Q: What does PBE give for zinc-blende gallium monoarsenide (-2% equibiaxial strain in (001))?
A: The lowest zone-centre optic mode frequency (negative when imaginary) is 263.9 1/cm.

Q: What does PBEsol give for Zr2SrBaO6 [Amm2] (using the BaSrTi2O6 cell parameters)?
A: The lowest zone-centre optic mode frequency (negative when imaginary) is 63.48 1/cm, the average ε_∞ is 4.870 and the static refractive index n(0) averaged over directions is 2.207.

Q: What does PET-OMat-S (machine-learned potential) give for Ge3C [P-6m2]?
A: The lowest zone-centre optic mode frequency (negative when imaginary) is 45.26 1/cm.

Task: estimate the MACE-MPA-0 (machine-learned potential) result for WC [Fm-3m] (-1% biaxial strain in the (110) plane).
Answer: lowest zone-centre optic mode frequency (negative when imaginary) -172.1 1/cm

Task: estimate the PET-OMat-S (machine-learned potential) result for hexagonal close-packed elemental rhodium (under uniaxial strain of +2.4% in the [11-20] direction).
Answer: lowest zone-centre optic mode frequency (negative when imaginary) 139.2 1/cm

Q: What does PET-OMat-S (machine-learned potential) give for Ni3SO6 [R3]?
A: The lowest zone-centre optic mode frequency (negative when imaginary) is 154.2 1/cm.

Task: estimate the CHGNet 0.3.0 (machine-learned potential) result for PtRuBe2 [P4/mmm] (8 GPa).
Answer: lowest zone-centre optic mode frequency (negative when imaginary) 52.15 1/cm

Task: estimate the PET-OMAD-S (machine-learned potential) result for hcp Ag [P63/mmc] (+0.5% uniaxial strain along [0001]).
Answer: lowest zone-centre optic mode frequency (negative when imaginary) 77.25 1/cm

Q: What does LDA give for 1T-tantalum disulphide [P-3m1] (under uniaxial strain of -0.5% in the [1-100] direction)?
A: The lowest zone-centre optic mode frequency (negative when imaginary) is 231.8 1/cm.

Q: What does PET-OMAD-S (machine-learned potential) give for Nb3CN2 [C2/m]?
A: The lowest zone-centre optic mode frequency (negative when imaginary) is -64.69 1/cm.

Task: estimate the PET-OMat-S (machine-learned potential) result for Ru4GeSi3 [R3].
Answer: lowest zone-centre optic mode frequency (negative when imaginary) 135.9 1/cm

Q: What does MACE-MPA-0 (machine-learned potential) give for a nanosheet of GeSSe (-2% in-plane biaxial strain)?
A: The lowest zone-centre optic mode frequency (negative when imaginary) is 129.5 1/cm.

Task: estimate the PBEsol result for GaCu2Ag [P4/mmm].
Answer: lowest zone-centre optic mode frequency (negative when imaginary) 119.3 1/cm

Task: estimate the WC result for distrontium nitride (Sr2N) [R-3m].
Answer: lowest zone-centre optic mode frequency (negative when imaginary) 107.5 1/cm

Task: estimate the PET-MAD-S 1.6 (machine-learned potential) result for Sc2LaS4Cl [P4/mmm].
Answer: lowest zone-centre optic mode frequency (negative when imaginary) 57.68 1/cm

Task: estimate the PBE result for ordered Sc0.5In0.5N [P4/mmm] (under uniaxial strain of +1.2% in the [110] direction).
Answer: lowest zone-centre optic mode frequency (negative when imaginary) 134.7 1/cm

Task: estimate the GFN1-xTB (tight binding) result for ordered Si0.5Ge0.5 [Pmna] (+1.5% shear deformation between [100] and [010]).
Answer: lowest zone-centre optic mode frequency (negative when imaginary) 64.33 1/cm

Q: What does WC give for HgPbS2 [P3m1]?
A: The lowest zone-centre optic mode frequency (negative when imaginary) is 12.03 1/cm.

Task: estimate the PBEsol result for GaInPt [F-43m].
Answer: lowest zone-centre optic mode frequency (negative when imaginary) 135.0 1/cm

Task: estimate the PBEsol result for Be3CdS3Se [R3m].
Answer: lowest zone-centre optic mode frequency (negative when imaginary) 44.38 1/cm

Task: estimate the PBEsol result for Al3P2As [P3m1] (+2.25% equibiaxial strain in (10-10)).
Answer: lowest zone-centre optic mode frequency (negative when imaginary) 76.38 1/cm

Q: What does MACE-MPA-0 (machine-learned potential) give for AuCrS2 [P-3m1]?
A: The lowest zone-centre optic mode frequency (negative when imaginary) is -78.57 1/cm.

Task: estimate the MACE-MPA-0 (machine-learned potential) result for rock-salt hafnium(IV) carbide (+1.5% equibiaxial strain in (110)).
Answer: lowest zone-centre optic mode frequency (negative when imaginary) 342.4 1/cm

Q: What does PBEsol give for Hg2SSe [R3m]?
A: The lowest zone-centre optic mode frequency (negative when imaginary) is 22.20 1/cm.